DFT results

Calculations on the H–Mg complex (H_i–Mg_Al) in AlN (charge -1, spin 1/2, about Cs symmetry, nucleus: Al with 4 N at 1.84 to 1.91 Å, 3.9 Å from the atom with the most spin, mean of 2 alike) with r2SCAN on HSE06 geometries (remark: this charge is never the stable one; the isotropic part lacks core polarization) yield an a_iso(²⁷Al) of 45.4 MHz and an axial part b of the aluminum-27 hyperfine interaction (A∥ = A_iso + 2b) of 4.02 MHz.

Calculations on the F–Cl complex (F_O–Cl_O) in sapphire (Al2O3) (charge -1, spin 1/2, about C1 symmetry, nucleus: Al with 5 O at 1.83 to 2.23 Å, 2.44 Å from the atom with the most spin) with PBEsol on HSE06 geometries (remark: this charge is never the stable one; the isotropic part lacks core polarization) yield an a_iso(²⁷Al) of 766 MHz and an axial part b of the aluminum-27 hyperfine interaction (A∥ = A_iso + 2b) of 24.4 MHz.